Cu₂MgCa₃ (space group P4/mmm), (100) in-plane biaxial strain of -0.5% by PET-OMat-S (machine-learned potential) → lowest optical phonon at the zone centre (negative if imaginary) 67.97 cm⁻¹
rock-salt NaCl, (110) in-plane biaxial strain of +1.6% by G0W0+BSE → binding energy of the lowest direct exciton 0.859 eV, energy of the lowest bright exciton 7.100 eV, refractive index at 589 nm with excitons 1.662 [measured: unstrained NaCl (Fm-3m): exciton binding energy 0.9 eV (Frenkel exciton); unstrained NaCl (rock salt, Fm-3m): refractive index 1.52 (at 2000 nm)]